{"compound": "CdGaSbS", "space_group": "#31", "system": "temperature: 600, bands: hse06, carriers: holes, doping: 19", "method": "strained cells' stresses (r²SCAN+rVV10)", "longitudinal (P-wave) modulus fed into AMSET [GPa]": 90}
{"compound": "kesterite Cu2ZnGeS4", "system": "temperature: 600, bands: hse06, carriers: electrons, doping: 19", "method": "strained cells' stresses (r²SCAN)", "longitudinal (P-wave) modulus fed into AMSET [GPa]": 133}
{"compound": "ZnGeAsP", "space_group": "#9", "system": "temperature: 300, bands: hse06, carriers: holes, doping: 19", "method": "strained cells' stresses (r²SCAN)", "longitudinal (P-wave) modulus fed into AMSET [GPa]": 143}
{"compound": "cuprite Cu2O", "method": "strained cells' stresses (r²SCAN)", "longitudinal (P-wave) modulus fed into AMSET [GPa]": 137}
{"compound": "CaSnCl4", "space_group": "#12", "method": "strained cells' stresses (r²SCAN+rVV10)", "longitudinal (P-wave) modulus fed into AMSET [GPa]": 30}
{"compound": "Li3N", "space_group": "#194", "method": "strained cells' stresses (r²SCAN+rVV10)", "longitudinal (P-wave) modulus fed into AMSET [GPa]": 141}
{"compound": "BaCu2Te2", "space_group": "Pnma", "method": "strained cells' stresses (r²SCAN)", "longitudinal (P-wave) modulus fed into AMSET [GPa]": 82}
{"compound": "BaAgTeF", "space_group": "P4/nmm", "method": "strained cells' stresses (r²SCAN+rVV10)", "longitudinal (P-wave) modulus fed into AMSET [GPa]": 74}
{"compound": "NaGaTe2", "space_group": "#140", "method": "strained cells' stresses (r²SCAN+rVV10)", "longitudinal (P-wave) modulus fed into AMSET [GPa]": 41}
{"compound": "Ag7Te2Br3", "space_group": "#36", "method": "strained cells' stresses (r²SCAN)", "longitudinal (P-wave) modulus fed into AMSET [GPa]": 49}
{"compound": "Sr2Cu2ZrS5", "space_group": "C2/m", "method": "strained cells' stresses (r²SCAN)", "longitudinal (P-wave) modulus fed into AMSET [GPa]": 108}
{"compound": "BaZnS2", "space_group": "Pnma", "method": "strained cells' stresses (r²SCAN+rVV10)", "longitudinal (P-wave) modulus fed into AMSET [GPa]": 93}
{"compound": "rhombohedral Bi2Te3", "space_group": "#166", "system": "temperature: 300, bands: hse06, carriers: holes, doping: 19", "method": "strained cells' stresses (r²SCAN+D4)", "longitudinal (P-wave) modulus fed into AMSET [GPa]": 49}
{"compound": "LiGaSe2", "space_group": "I-42d", "method": "strained cells' stresses (r²SCAN+rVV10)", "longitudinal (P-wave) modulus fed into AMSET [GPa]": 67}
{"compound": "NaInCl3", "space_group": "#146", "method": "strained cells' stresses (r²SCAN)", "longitudinal (P-wave) modulus fed into AMSET [GPa]": 30}
{"compound": "2H-LiNbSe2", "space_group": "P63/mmc", "method": "strained cells' stresses (r²SCAN+rVV10)", "longitudinal (P-wave) modulus fed into AMSET [GPa]": 146}
{"compound": "GeTe2", "space_group": "#122", "method": "strained cells' stresses (r²SCAN+rVV10)", "longitudinal (P-wave) modulus fed into AMSET [GPa]": 29}
{"compound": "skutterudite Ge3Ir2S3", "method": "strained cells' stresses (r²SCAN)", "longitudinal (P-wave) modulus fed into AMSET [GPa]": 250}
{"compound": "Cu2AlBSe4", "space_group": "#82", "method": "strained cells' stresses (r²SCAN)", "longitudinal (P-wave) modulus fed into AMSET [GPa]": 136}
{"compound": "MgHg2CdS4", "space_group": "#121", "method": "strained cells' stresses (r²SCAN+rVV10)", "longitudinal (P-wave) modulus fed into AMSET [GPa]": 82}
{"compound": "CuZn2AlS4", "space_group": "#121", "system": "temperature: 300, carriers: electrons, doping: 19", "method": "strained cells' stresses (r²SCAN+rVV10)", "longitudinal (P-wave) modulus fed into AMSET [GPa]": 135}
{"compound": "CuAlTe2", "space_group": "#122", "system": "temperature: 600, carriers: electrons, doping: 19", "method": "r2SCAN", "longitudinal (P-wave) modulus fed into AMSET [GPa]": 92}
{"compound": "Ba2InO3I", "space_group": "P4/nmm", "system": "temperature: 600, bands: hse06, carriers: holes, doping: 19", "method": "strained cells' stresses (r²SCAN)", "longitudinal (P-wave) modulus fed into AMSET [GPa]": 60}
{"compound": "SrCaSn", "space_group": "#62", "system": "temperature: 300, bands: hse06, carriers: electrons, doping: 19", "method": "strained cells' stresses (r²SCAN)", "longitudinal (P-wave) modulus fed into AMSET [GPa]": 61}